Computed values

non-crystalline In–Ga–Zn oxide with [In]:[Ga]:[Zn] = 3:1:1, O atom (bonded to 2 In and 1 Ga; 3.84 Å from the defect) at an O vacancy holding one H (charge +1; as H on metal; the missing O was bonded to 3 In; nearest metals In at 2.1 Å, In at 2.1 Å, In at 2.1 Å, Ga at 3.5 Å and In at 3.8 Å) | LAK on r²SCAN geometries (remark: such values missed their lab check; a learned potential made the glass) | nuclear quadrupole coupling constant C_Q of ¹⁷O 4.81 MHz
amorphous In-Ga-Zn oxide (In:Ga:Zn = 5:1:3), O atom (bonded to 2 In and 2 Zn at 1.91 to 2.25 Å), defect-free, quenched sample 4 | r2SCAN meta-GGA (remark: such values missed their lab check; a learned potential made the glass) | nuclear quadrupole coupling constant C_Q of ¹⁷O -2.37 MHz | quadrupolar asymmetry parameter ηQ 0.81
amorphous In-Ga-Zn oxide (In:Ga:Zn = 2:1:1), O atom (bonded to 2 In, 1 Ga and 1 Zn at 1.93 to 2.23 Å), defect-free, quenched sample 3 | HSE06 on r²SCAN geometries (remark: such values missed their lab check; a learned potential made the glass; the sign means little, as η is near 1) | nuclear quadrupole coupling constant C_Q of ¹⁷O -3.87 MHz
amorphous In-Zn-O with In:Zn = 2:1, O atom (bonded to 2 In and 2 Zn; to 1 In and 2 Zn without the defect; 2.63 Å from the defect) at an O vacancy holding two H (charge 0; as two H on metals; the missing O was bonded to 4 In; nearest metals In at 2.1 Å, In at 2.2 Å, In at 2.7 Å, In at 3.0 Å and In at 3.5 Å) | r2SCAN meta-GGA (remark: such values missed their lab check; a learned potential made the glass; the structure isn't a minimum in HSE06) | nuclear quadrupole coupling constant C_Q of ¹⁷O -3.57 MHz | quadrupolar asymmetry parameter ηQ 0.13
low-density amorphous structure of InGaZnO4 at 5.53 grams per cubic centimetre, O atom (bonded to 3 In; 2.78 Å from the defect) at an O vacancy holding one H (charge -1; as H on metal; the missing O was bonded to 3 In and 1 Ga; nearest metals Ga at 1.9 Å, In at 2.6 Å, In at 2.7 Å, In at 3.1 Å and Ga at 3.2 Å) | r2SCAN meta-GGA (remark: such values missed their lab check; a learned potential made the glass; metals trap two of the electrons, and in HSE06 such forms are almost never as stable as charge +1; includes a lasting rearrangement of the glass) | nuclear quadrupole coupling constant C_Q of ¹⁷O 4.66 MHz | quadrupolar asymmetry parameter ηQ 0.63
amorphous In-Zn oxide (In:Zn = 1:2), O atom (bonded to 2 In and 2 Zn; to 2 In and 1 Zn without the defect; 2.53 Å from the defect) at interstitial H (charge -1; as a hydroxyl; nearest metals Zn at 2.5 Å, Zn at 2.5 Å, Zn at 2.6 Å, Zn at 2.6 Å and In at 2.7 Å) | LAK on r²SCAN geometries (remark: such values missed their lab check; a learned potential made the glass; it may ionize in a larger cell; metals trap two of the electrons, and in HSE06 such forms are almost never as stable as charge +1) | nuclear quadrupole coupling constant C_Q of ¹⁷O 2.68 MHz
amorphous In-Ga-Zn oxide (In:Ga:Zn = 2:3:1), O atom (bonded to 1 In and 2 Ga at 1.81 to 2.09 Å), defect-free, quenched sample 2 | r²SCAN with semicore states (remark: such values missed their lab check; a learned potential made the glass) | nuclear quadrupole coupling constant C_Q of ¹⁷O 6.45 MHz
In2O3 (amorphous), O atom (bonded to 4 In at 2.10 to 2.39 Å), pristine, quenched model 3 | LAK on r²SCAN geometries (remark: such values missed their lab check; a learned potential made the glass) | nuclear quadrupole coupling constant C_Q of ¹⁷O 2.58 MHz
non-crystalline In–Ga–Zn oxide with [In]:[Ga]:[Zn] = 2:2:1, O atom (bonded to 1 In and 2 Ga; 3.98 Å from the defect) at interstitial H (charge -1; as a hydroxyl; nearest metals Zn at 2.5 Å, Ga at 2.5 Å, In at 2.8 Å, Zn at 2.8 Å and In at 3.0 Å) | r2SCAN meta-GGA (remark: such values missed their lab check; a learned potential made the glass; metals trap two of the electrons, and in HSE06 such forms are almost never as stable as charge +1) | nuclear quadrupole coupling constant C_Q of ¹⁷O 4.73 MHz | quadrupolar asymmetry parameter ηQ 0.57
amorphous Ga-Zn-O with Ga:Zn = 5:1, O atom (bonded to 2 Ga and 1 Zn; to 3 Ga and 1 Zn without the defect; 1.41 Å from the defect) at interstitial H (charge +1; as a hydroxyl; nearest metals Ga at 2.3 Å, Ga at 2.4 Å, Zn at 2.4 Å, Ga at 2.7 Å and Ga at 2.8 Å) | LAK on r²SCAN geometries (remark: such values missed their lab check; a learned potential made the glass) | nuclear quadrupole coupling constant C_Q of ¹⁷O 2.23 MHz
non-crystalline In–Ga–Zn oxide with [In]:[Ga]:[Zn] = 10:1:1, O atom (bonded to 3 In; 3.24 Å from the defect) at interstitial H (charge +1; as a hydroxyl; nearest metals In at 2.6 Å, In at 2.7 Å, In at 2.8 Å, Ga at 3.0 Å and In at 3.2 Å) | LAK on r²SCAN geometries (remark: such values missed their lab check; a learned potential made the glass) | nuclear quadrupole coupling constant C_Q of ¹⁷O 5.80 MHz
non-crystalline In–Ga–Zn oxide with [In]:[Ga]:[Zn] = 1:2:1, O atom (bonded to 1 In, 1 Ga and 1 Zn; 3.43 Å from the defect) at an O vacancy holding one H (charge -1; as H on metal; the missing O was bonded to 2 In and 1 Ga; nearest metals Ga at 1.6 Å, In at 1.9 Å, In at 2.3 Å, In at 3.2 Å and Zn at 3.3 Å) | r2SCAN meta-GGA (remark: such values missed their lab check; a learned potential made the glass; metals trap two of the electrons, and in HSE06 such forms are almost never as stable as charge +1) | nuclear quadrupole coupling constant C_Q of ¹⁷O 5.19 MHz | quadrupolar asymmetry parameter ηQ 0.21